Simulation summary

| Crystal | Symmetry | Theory | Mass density [g/cc] | Energy above the convex hull of competing phases [meV/atom] | Crystal binding energy relative to isolated atoms [eV per atom] | DOS at E$_{F}$ [per eV per atom] |
|---|---|---|---|---|---|---|
| ScZr$_{5}$N$_{4}$ | C2/m | r2SCAN | 6.38 | 66 | 6.77 | 0.39 |
| Sc$_{2}$SbS | P6$_{3}$/mmc | r2SCAN | 4.75 | 50 | 4.97 | 0.57 |